First-principles data

| Compound | Symmetry | Functional | Energy of mixing from As2Sb2Te3 and As2Sb2Se3 in the R-3m structure [meV/atom] |
|---|---|---|---|
| As4Sb4TeSe5 | P2/m | r2SCAN+rVV10 | 15.22 |